DFT results

Co₄NiPt₃ (space group Cm, No. 8); GGA-PBEsol; net spin moment: 1.14 μB/atom
GdBi₂O₄Cl (space group P4/mmm, No. 123); GGA-PBEsol; net spin moment: 0.88 μB/atom
Cu₂CoGeTe₄ (space group I4̄2m, No. 121); HSE06 (remark: not the ground state); net spin moment: 0.37 μB/atom
Ru₂CoCu₅ (space group P3m1, No. 156); PBEsol+SOC; net spin moment: 0.17 μB/atom
Mn2Ir4TlAl (space group P4/mmm); HSE06 (remark: not the ground state); net spin moment: 0.96 μB/atom
IrCo₂Cu₂Al (space group Imm2, No. 44), at 3 gigapascals; GGA-PBEsol; net spin moment: 0.44 μB/atom
TiRhCoPb (space group F4̄3m, No. 216); EV93 (remark: not the ground state); net spin moment: 0.50 μB/atom
TiNbAu₈Ag₂ (space group P4/mmm, No. 123); GGA-PBEsol; net spin moment: 0.02 μB/atom